Simulation summary

DFT-r2SCAN predicts that the H_i defect in monoclinic hafnia (net spin 0 μB at charge +1 and 1 μB at charge 0, in a metastable form at charge 0) (remark: one charge is never the lowest (negative U); one charge would lose its carrier to a band; from an extrapolated curve; such barriers missed their lab check, and real ones can be far lower) has a ΔEb for electron capture, q = +1 (classical, from potential energy curves along the configuration coordinate) of 0.16 eV and a nonradiative electron capture barrier in the Marcus approximation, charge state +1 before capture of 0.18 eV.